First-principles data

## missing oxygen atom near the interface of o-Hf0.5Zr0.5O2(100) on a-SiO2, 4.6 Å from interface 2 in a-SiO2, coordinated by 2 Si
r²SCAN results
remark: one site in one model; a metastable level in HSE06; not converged with the cell's size; the same calculation in HSE06 missed its lab check
transition level above valence band of orthorhombic Hf0.5Zr0.5O2 (+2/+1): 2.67 eV